Simulation summary

Calculations on orthorhombic NiCoIr₂O₆ in Pmn2₁ with r²SCAN+U yield a density of 9.57 g/cm³, an energy above competing phases of 144 meV/atom and a states at Fermi level of 0.18 per eV per atom.
Calculations on ScMoO2 in C2/c with a test of r²SCAN+U's magnetic order (no splitting calculated) (remark: not an altermagnet) yield a mean altermagnetic splitting in HSE06 of 0.000 eV.
Calculations on orthorhombic MnPd₂Zn₃ in Pmmm with DFT (r2SCAN) yield a bulk modulus of 124 GPa.
Calculations on orthorhombic Hf₂Si(013) in Pnma with DFT (r2SCAN) yield a surface energy of 2.0 J/m².
With DFT (PBEsol), we obtain for tetragonal Hf₂Ni₉Ge(001) in P4/mmm (no spin) a surface energy of 2.4 J/m².
Calculations on RbNaZn2Se3 in C2/c (no spin) with DFT (r2SCAN) yield a formation energy of -1.1 eV per atom.
Calculations on In4WO5 in P4/nmm with DFT (r2SCAN) yield a magnetic moment of 0.0 μB per atom.
Calculations on Sr2VO4F in Pbca with DFT (r2SCAN) yield a formation energy of -3.3 eV per atom.